Calculated properties

Within r2SCAN+rVV10, the band of the Si-H stretch of SiH bonded to three Si (one mode per cell) at the reacting site after the step GeH3* → GeH* + H2(g) (at two bonded surface atoms (Si-GeH3 and Si-H)) on otherwise H-terminated Si(110) (1.3 nm² per periodic cell) (remark: not checked against measurements; this method's intensities are noisy on Si and Ge, and weak ones by twofold or more; the product may have lower forms) is found to have an infrared intensity (per cell, field normal to the surface) of 4.0 km/mol.